Simulation summary

Calculations on monoclinic Mg5Au4Al11 (C2/m, No. 12) with r2SCAN meta-GGA yield a net magnetic moment μ of 0.00 μ_B/atom.
Calculations on monoclinic Mg2VSe4F (Pm, No. 6) with r²SCAN+rVV10 yield an enthalpy of formation of -1.48 eV atom⁻¹.
Calculations on orthorhombic YMnNi (Imma, No. 74) with r2SCAN meta-GGA yield a mean atomic volume of 17.1 Å³/atom.
With r²SCAN+rVV10, we obtain for orthorhombic SrSb2Te4 (Pnma, No. 62) a crystallographic density D_x of 5.86 g/cc, an energy above the convex hull of competing phases of 56 meV per atom and a cohesive energy E_c of 3.13 eV atom⁻¹.
With r²SCAN+rVV10, we obtain for monoclinic Rb3Cr2Se4 (C2/c, No. 15) (remark: the magnetic order is undecided) a net magnetic moment μ of 0.78 μ_B/atom.
Calculations on Ni2GaAl3O8 (P4122) with r2SCAN meta-GGA yield a largest atom-resolved magnetic moment of 1.63 μB, a magnetization of 0.00 T and a min(E_non-FM) − E_FM of -5 meV per magnetic atom.
Experiment gives GeSe4 (amorphous) a density of 4.372 g/cm³ (293 K). With r²SCAN+rVV10, we obtain for tetragonal GeSe4 (P-4, No. 81) a crystallographic density D_x of 4.81 g/cc and a cohesive energy E_c of 3.06 eV atom⁻¹.
With r²SCAN+rVV10, we obtain for monoclinic HfRuTaO7 (P2/c, No. 13) a net magnetic moment μ of 0.00 μ_B/atom.
With r2SCAN meta-GGA, we obtain for tetragonal K2RuO2 (P-42m, No. 111) a crystallographic density D_x of 2.73 g/cc, an energy above the convex hull of competing phases of 98 meV per atom and a cohesive energy E_c of 3.91 eV atom⁻¹.
Calculations on HfTi4N (C2/c) with PBEsol+DMFT at 600 K with a fixed double counting, paramagnetic yield an energy gap from paramagnetic DMFT of 0.0 eV, a DFT+DMFT mass enhancement factor of 1.20, a Sommerfeld coefficient γ per formula unit from DMFT of 12.5 mJ/(mol K²), a maximum DMFT instantaneous local moment √⟨m_z²⟩ of 1.62 μB and a maximum single-axis long-lived local moment of the paramagnetic phase from DMFT of 0.14 μB.
With r²SCAN+U, we obtain for rhombohedral Zn7FeGaO10 (R3m, No. 160) a crystallographic density D_x of 5.67 g/cc and an energy above the convex hull of competing phases of 44 meV per atom.
With r²SCAN+U, we obtain for orthorhombic Mn2AlO2F3 (Pca2_1, No. 29) a mean atomic volume of 11.5 Å³/atom.
Calculations on tetragonal SrNiC (I4/mmm, No. 139) with r2SCAN meta-GGA yield a net magnetic moment μ of 0.00 μ_B/atom.
Calculations on orthorhombic GaNbWO6 (Cmmm, No. 65) (without spin polarization) with r2SCAN meta-GGA yield a mean atomic volume of 10.9 Å³/atom.
Calculations on trigonal GaTiN2 (P3m1, No. 156) with r2SCAN meta-GGA yield an enthalpy of formation of -1.25 eV atom⁻¹.
With r2SCAN meta-GGA, we obtain for monoclinic La2MgGeO6 (Cc, No. 9) (species: CO2 H2O) an energy release (−ΔE) on reactive uptake of CO2 of 1.23 eV per molecule, a gravimetric CO2 uptake in the first step of 9.3 %, an energy release (−ΔE) on reactive uptake of H2O of 0.80 eV per molecule and a gravimetric H2O uptake in the first step of 8.2 %.
With r2SCAN meta-GGA, we obtain for trigonal Sc3AlCrN5 (P3m1, No. 156) an enthalpy of formation of -1.67 eV atom⁻¹.
With r²SCAN+U, we obtain for orthorhombic Ni2Sc2O5 (Cmcm, No. 63) a net magnetic moment μ of 0.00 μ_B/atom.
With r2SCAN meta-GGA, we obtain for NiCoSe4 (P21/c) an enthalpy of formation of -0.32 eV atom⁻¹.
Calculations on the (100) face of orthorhombic LiNiMo2N4 (Pbcm, No. 57) with DFT (PBEsol) yield a WF of 4.13 eV.
With Boltzmann equation in r²SCAN+rVV10, we obtain for K2TiO2S (Cmcm) (temperature: 300) a κ_l,avg (300 K, phonon BTE, r2SCAN) of 2.69 W m⁻¹ K⁻¹, a r2SCAN BTE phonon thermal conductivity κ_ph in the direction of poorest heat conduction at room temperature of 0.77 W m⁻¹ K⁻¹, a κ_L,max/κ_L,min at room temperature (r2SCAN, BTE) of 8.32, a mean fractional phonon linewidth at room temperature from r²SCAN Boltzmann transport calculations of 5.60 % and a coherence fraction κ_C/(κ_P + κ_C) at room temperature from r2SCAN BTE calculations of 16.00 %.
With r2SCAN meta-GGA, we obtain for cubic Mn3Ni2N (P4_132, No. 213) a stabilisation energy of spiral magnetic order with respect to the lowest-energy collinear order of 0.0 meV per magnetic atom, a turn angle per unit length of the magnetic spiral of 0 ° per nm and a canting angle from collinear alignment of the spin spiral's closest spins that rotate relative to each other of 0.00 deg.
Calculations on rhombohedral Co2FeRuS5 (R3m, No. 160) (without spin polarization) with r²SCAN+rVV10 yield a mean atomic volume of 14.7 Å³/atom.
With r²SCAN+U+rVV10, we obtain for monoclinic BiFe3O6 (Pc, No. 7) a largest atom-resolved magnetic moment of 3.91 μB and a min(E_non-FM) − E_FM of -221 meV per magnetic atom.